DFT results

The reaction C2H5* + H* → C2H6(g) (recombinative desorption) at two neighbouring top atoms (In-C2H5 and In-H) on otherwise H-covered InN(0001) (H on three top atoms in four, 1.30 nm² cell) was studied in HSE06-D3(BJ)//r²SCAN+rVV10 (remark: r2SCAN+rVV10 missed its lab check on barriers; its electronic state is in doubt), where its reverse barrier from the adsorbed products equals 1.66 eV.
Within rev-vdW-DF2//r²SCAN+rVV10, the etch step (*N)2(*NH)Si(NH2) + HF(g) → (*N)(*NH)SiF(NH2) + *NH (HF breaking the Si-N back bond (to *N)) on β-phase Si3N4(0001) with mixed surface termination, 6.0 NH2 plus 6.0 NH per nm² (1.50 nm² cell) (remark: r2SCAN+rVV10 missed its lab check on barriers; a higher saddle may lie on the way) is found to have a reverse activation energy of 1.07 eV.